Hf3STe3Se2 [P1] by r2SCAN+D3(BJ) → density 7.287 g/cm³, mean distance to the nearest neighbour 2.676 Å, lattice constant a 6.651 Å, lattice constant b 6.652 Å, lattice constant c 7.549 Å, mean distance from Se to its 3 nearest neighbours 2.669 Å
Zn3PdBa [I4mm] by DFT-r2SCAN → density 6.816 g/cm³, mean distance to the nearest neighbour 2.774 Å, lattice constant a 4.483 Å, lattice constant c 10.66 Å, mean distance from the Pd site to its 5 nearest neighbours 2.612 Å
MoTi2 [I4/mmm] by DFT-r2SCAN → density 6.454 g/cm³, mean distance to the nearest neighbour 2.692 Å, lattice constant a 3.213 Å, lattice constant c 9.556 Å, mean distance from the Ti site to its 14 nearest neighbours 2.976 Å
YWO4 [Cmmm] by DFT-r2SCAN → density 7.152 g/cm³, mean distance to the nearest neighbour 2.003 Å, lattice constant a 6.803 Å, lattice constant b 6.945 Å, lattice constant c 3.310 Å, mean distance from the Y site to its 6 nearest neighbours 2.247 Å